First-principles data

| Formula | Symmetry | Case | Method | Result |
|---|---|---|---|---|
| In2GaAlO6 | R3 | +2% uniaxial strain along [0001] | PBE | energy relative to the unstrained cell 2.533 meV/atom; uniaxial stress, positive in tension 3.983 GPa |
| SrHfO3 | P4/mbm | - | PBEsol | energy relative to the Pm-3m structure -29.77 meV/atom |